{"compound": "electron-impact dissociative attachment of WOCl₄ gas forming WCl₄ and O⁻", "method": "CCSD(T)//ωB97X-D3(BJ)", "remark": "not checked against measurements; some of this molecule's thresholds have a large triples correction", "thermochemical threshold energy at 0 K [eV]": 4.80}
{"compound": "electron-impact cracking of AlH₃ gas to AlH₂⁺ + H + 2e⁻", "method": "PBE0-D3(BJ)//ωB97X-D3(BJ)", "remark": "not checked against measurements", "thermochemical threshold energy at 0 K [eV]": 10.59}
{"compound": "S⁺ + Zn + 2e⁻ channel in the electron ionization of gas-phase ZnS", "method": "B2GP-PLYP-D3(BJ)//ωB97X-D3(BJ)", "remark": "not checked against measurements", "thermochemical threshold energy at 0 K [eV]": 11.61}
{"compound": "the gas-phase dissociative electron attachment e⁻ + RuHF3 → RuHF2 + F⁻", "method": "r²SCAN-D4//ωB97X-D3(BJ)", "remark": "not checked against measurements; a ground state's spin is unsure", "thermochemical threshold energy at 0 K [eV]": 0.01}
{"compound": "gas-phase ion-pair formation e⁻ + Cu(NEt2) → Cu⁻ + NEt2⁺ (rearranged) + e⁻", "method": "ωB97M-V//ωB97X-D3(BJ)", "remark": "not checked against measurements", "thermochemical threshold energy at 0 K [eV]": 5.97}
{"compound": "gas-phase ion-pair formation e⁻ + AlCl3(NCMe) → AlCl2(NCMe)⁺ + Cl⁻ + e⁻", "system": "NCMe: acetonitrile", "method": "r²SCAN-D4//ωB97X-D3(BJ)", "remark": "not checked against measurements", "thermochemical threshold energy at 0 K [eV]": 7.42}
{"compound": "the gas-phase dissociative electron attachment e⁻ + MoFCl → MoCl + F⁻", "method": "r²SCAN-D4//ωB97X-D3(BJ)", "remark": "not checked against measurements", "thermochemical threshold energy at 0 K [eV]": 1.84}
{"compound": "the gas-phase dissociative ionization e⁻ + AlH2(iPr) → AlH2⁺ + iPr + 2 e⁻", "method": "PBE0-D3(BJ)//ωB97X-D3(BJ)", "remark": "not checked against measurements", "thermochemical threshold energy at 0 K [eV]": 10.04}